C8H8I4 (#14); HSE06+D3; calculated lowest direct bandgap: 3.636 eV; directionally averaged hole effective mass (harmonic mean): 1.323 mₑ
CaCoF5 (#12), -2% biaxial strain in the (001) plane; MACE-MPA-0 (machine-learned potential); total energy per atom referenced to zero strain: 6.602 meV/atom; mean in-plane stress σ∥ (positive = tensile): -3.564 GPa
Pb4Sn3S7 (#44); HSE12 (remark: doubtful); directionally averaged hole effective mass (harmonic mean): 0.100 mₑ
AgAl7 (#225); N12; cell volume per atom: 15.9 Å³ per atom
Au3AsS4 (Pmn21); TASK; directionally averaged hole effective mass (harmonic mean): 0.495 mₑ
CaZnCdSO6 (#146); B3PW91 (remark: doubtful: the cells may differ in a second way, such as a distortion that only some of them made, so their differences needn't come from the stated change); absorption edge at α = 10 μm⁻¹: 5.716 eV
Zn5MnPt6 (#71); PBEsol+DMFT (remark: not the ground state); calculated band-gap energy: 0.00 eV
HgScAu (#194); PBEsol; E_f: -0.63 eV atom⁻¹
SrTaH7 (#11), at 12 GPa; r2SCAN; directionally averaged hole effective mass (harmonic mean): 0.691 mₑ
Ce2FeNiN (#123); MACE-MPA-0 (machine-learned potential); lowest zone-centre optic mode frequency (negative when imaginary): -71.62 cm⁻¹
CdIn2GeP4 (#121), on the lattice of CdIn2GeAs4; HSE06; calculated band-gap energy: 0.81 eV
lithium metasilicate (#36), +3.6% uniaxial strain along [010], other dimensions held; PBEsol; lowest zone-centre optic mode frequency (negative when imaginary): 199.9 cm⁻¹; average electronic part of the relative permittivity: 2.698; n∞ (orientational average): 1.643 [observed: unstrained Li2SiO3 (Cmc21): refractive index = 1.584 (at 589 nm, least principal value)]